Simulation summary

GGA-PBE predicts that ordered Sn0.5Ge0.5Se in #8 has a volume of 25.9 Å³/atom. GGA-PBEsol predicts that a sheet of TiSnF8 (+1% biaxial strain in its plane) has a computed smallest direct gap of 3.849 eV. revPBE+SOC predicts that InGaAlP3 in Pmm2 has a computed smallest direct gap of 1.387 eV. r²SCAN predicts that BiLiSe3 in #167 has a volume of 25.5 Å³/atom. r²SCAN gives AlGa2SbAs2 in #156 a density of 4.859 g/cm³, a mean distance to the nearest neighbour of 2.488 Å, a lattice constant a of 4.131 Å, a lattice constant c of 10.13 Å and a mean distance from the Sb site to its 4 nearest neighbours of 2.605 Å. PET-OMAD-S (machine-learned potential) gives VNbTi2N4 in #47 (-1% biaxial strain parallel to (001)) a volume of 9.3 Å³/atom. GGA-PBEsol predicts that Sc12MnCoTe4 in P-62m has a formation energy of -0.67 eV/atom. GGA-PBEsol gives Zr2FeKO6 in #38 (remark: not the ground state) a volume of 14.0 Å³/atom.